Simulation summary

Compound, Space group, Method, Electronic mean free path ℓ at T = 300 K [nm]
Nb3 Os1, No. 225, "phonons alone in PBEsol, at 300 K", 15.8
orthorhombic RhSi, -, "phonons alone in PBEsol, at 300 K", 6.5
rock-salt NbC, No. 225, "phonons alone in PBEsol, at 300 K", 4.2
B1 Si2 Ti6, No. 189, "phonons alone in PBEsol, at 300 K", 6.1